Simulation summary

Calculations on the reaction RuCpEt(CO)2 → Ru(C5H5)Et(CO)* + CO (RuCpEt(CO)2 = dicarbonyl(cyclopentadienyl)(ethyl)ruthenium) on amorphous WO3 with 4.1 OH per nm² (a model of tungsten's native oxide) (1.46 nm² cell) with rev-vdW-DF2//r²SCAN+rVV10 (remark: r2SCAN+rVV10 missed its lab check on barriers; may be too low, as electrons probably enter the slab's coarsely sampled conduction band; one patch of a glass that a learned potential made) yield an activation barrier relative to the adsorbed state of 1.91 eV and a transition-state energy relative to the separated reactants of 1.26 eV.
Calculations on the reaction Si-H* + HfCp(NMe2)3 → Si-Hf(C5H5)(NMe2)2* + HNMe2 (ligand exchange on a hydrogen-ended surface) on Si(100)-(2×1), with one H on each dimer atom (1.18 nm² cell) with HSE06-D3(BJ)//r²SCAN+rVV10 (remark: not checked against measurements) yield an Ea from the adsorbed state of 0.53 eV, a transition-state energy relative to the separated reactants of -0.27 eV, a reverse activation barrier measured from the adsorbed final state of 0.55 eV and an overall energy barrier including desorption (largest rise from any state to a later one) of 0.53 eV.
With rev-vdW-DF2//r²SCAN+rVV10, we obtain for the reaction Al(CH3)3(g) + H* → Al(CH3)2* + CH4(g) (exchange with a surface group; the two bonds swap partners) at a surface C atom on (000-1)-oriented 4H-SiC with its surface capped by H atoms (cell area 0.98 nm²) (remark: not checked against measurements) an activation energy Ea measured from the adsorbed state of 1.34 eV, a transition-state energy relative to the separated reactants of 0.88 eV, an E(TS) − E(adsorbed products) of 1.73 eV and an overall energy barrier including desorption (largest rise from any state to a subsequent one) of 1.34 eV.
Calculations on the etch step *Ti + *OH + HF(g) + NH3(g) → *Ti-F + H2O(g) + NH3(g) (HF turning OH into H2O, with NH3 as the proton's relay) on hydroxylated anatase TiO2(001), with 4.7 terminal OH per nm² (1.28 nm² cell) with HSE06-D3(BJ)//r²SCAN+rVV10 (remark: not checked against measurements; a barrierless path may exist; a higher saddle may lie on the way; the saddle covers only a later part of the step) yield an activation barrier relative to the initial state of 0.11 eV, a transition-state energy relative to the separated reactants of -1.38 eV and an overall barrier including desorption (largest rise from any state to a later one) of 1.12 eV.